{"formula": "monoclinic thallium scandium selenide (Tl3ScSe3)", "sg": "P21/m, #11", "case": "(001) slab", "xc": "r2SCAN", "ionisation energy [eV]": 4.21}